am-InGaZnO₄, O atom (bonded to 1 In, 2 Ga and 1 Zn; 3.29 Å from the defect) at an O vacancy holding one H (charge -1; as H on metal; the missing O was bonded to 1 In, 1 Ga and 1 Zn; nearest metals Ga at 1.8 Å, Zn at 2.1 Å, In at 2.6 Å, Zn at 2.7 Å and Zn at 3.3 Å); HSE06 on r2SCAN geometries (remark: such values missed their lab check; a learned potential made the glass; it may ionize in a larger cell; metals trap two of the electrons, and in HSE06 such forms are almost never as stable as charge +1; includes a lasting rearrangement of the glass); ¹⁷O quadrupolar coupling constant C_Q: -2.75 MHz